orthorhombic Ni2Si (space group Pnma), nickel self-interstitial (Ni_i) by DFT-r2SCAN (remark: not checked against measurements) => migration volume along c 0.5 Å^3, ν* (Vineyard), ∥ c 7.0 THz